Computed values

compound; space group; system; lab value; method; remark; result
L10 CoPt; P4/mmm; -; CoPt (phase not stated): density 15.7 g/cm³ (X-ray density); DFT (r2SCAN); -; "volumetric mass density 15.79 g/cm3; decomposition energy (negative if stable) 3 meV per atom; E_coh 5.34 eV per atom; total DOS at the Fermi energy 0.70 per eV per atom"
CsBeBr3; R3m; -; -; r2SCAN+rVV10; -; "volumetric mass density 3.87 g/cm3; decomposition energy (negative if stable) 38 meV per atom; E_coh 3.36 eV per atom"
DyGaSn; Cmcm; -; -; DFT (r2SCAN); -; heat of formation -0.54 eV per atom
Hf4Ti2RhIr5Bi2Sb4; P-4m2; -; -; DFT (r2SCAN); -; "decomposition energy (negative if stable) 21 meV per atom; E_coh 5.93 eV per atom"
HfTi₂O; Cmmm; -; -; DFT (r2SCAN); -; volume per atom 14.5 Å³ per atom
ScHfN₂; I4₁/amd; -; -; DFT (r2SCAN); -; resistivity ρ at 300 K 11.2 μΩ-cm
KCd2AlTe4; I-42m; -; -; DD-RSH-CAM with spin-orbit coupling; -; calculated lowest direct band-to-band transition energy minus band gap in DD-RSH-CAM 0.00 eV
Ca2NiPdO6; C2/m; -; -; DFT (r2SCAN); -; net spin moment 0.00 μB/atom
GeBrCl; R3m; -; -; DFT (r2SCAN); -; "clamped-ion dielectric permittivity ε(∞) 4.75; lowest zone-center optical phonon frequency -42 cm-1; highest Γ-point phonon frequency including LO–TO splitting 237 cm-1"
Tl₂CuCdScTe₄; P3m1; -; -; hybrid DFT (HSE06); -; calculated band gap 0.87 eV
Ba2CuF6; Cmce; -; -; r2SCAN+U+rVV10; the magnetic order is undecided; "highest magnetic moment on any atom 0.79 μ_B; spontaneous magnetization 0.09 T; min(E_non-FM) − EFM 0.0 meV per magnetic atom"
CaTa2Si4O14; Pmc21; -; -; hybrid DFT (HSE06); -; calculated minimum vertical gap between the valence and conduction bands 5.58 eV
ScTe; R3̄m; -; -; r2SCAN+rVV10; -; bulk elastic modulus 70 GPa
In₂PN; I4̄2d; (211) slab; -; DFT (r2SCAN); -; γ_surf 1.10 J m⁻²
hexagonal Mn₃Ge; P6₃/mmc; double counting: fixed, bands: r2scan, kelvin: 600; -; r2SCAN+DMFT at 600 K with a fixed double counting; -; "relative change in ρ at one-tenth of the assumed scattering rate 1 %; paramagnetic PF (DMFT, 600 K) 0.1 μW/(cm K²); electronic contribution to the thermal conductivity of the paramagnetic phase at 600 K (DMFT) 8.3 W/(m·K)"
KB3S5; C2; gap: HSE06, wavelength: 589, thickness: 500; -; r2SCAN with independent particles and HSE06's gap, where absorption reaches 1 per μm; by direct transitions alone, 0.09 eV above the indirect gap; photon energy at which the absorption coefficient reaches 1 μm⁻¹ 3.41 eV
LaCuOS; P4/nmm; -; band gap 3.1 eV (298 K); TASK; -; calculated band gap 2.42 eV
WMo₂Tc₃Al; P4/mmm; -; -; DFT (r2SCAN); -; "volumetric mass density 11.11 g/cm3; decomposition energy (negative if stable) 27 meV per atom; E_coh 6.13 eV per atom; total DOS at the Fermi energy 0.44 per eV per atom"
HgGa₂SiAs₄; I4̄2m; (110) slab; -; DFT (r2SCAN); -; γ_surf 0.62 J m⁻²
CdSnSb2; I-42d; -; -; r2SCAN+rVV10; -; heat of formation -0.05 eV per atom
Ba₄GeSb₄; P4̄3n; -; -; r2SCAN+rVV10; -; "shear modulus μ 19 GPa; Young's modulus (Y) 47 GPa"
VS₃; P2₁/m; -; -; Boltzmann equation in r2SCAN+rVV10; -; "proportion of κL due to wave-like phonon tunnelling at 300 K (Boltzmann equation, r2SCAN) 1.75 %; mean fractional phonon linewidth at T = 300 K from r²SCAN Boltzmann transport calculations 1.95 %"
In₂BiTe; P4/mmm; -; -; DFT-PBEsol; -; bulk elastic modulus 50 GPa
LiHg₂InTe₄; I4̄; temperature: 600, bands: hse06, carriers: holes, doping: 19; -; derived from AMSET without the carriers' screening of phonons (r2SCAN's bands fitted to HSE06's, with spin-orbit coupling), and from the phonons' Boltzmann equation (r2SCAN); -; figure of merit zT at 600 K and optimal hole doping, with κl scaled from its 300 K value 0.98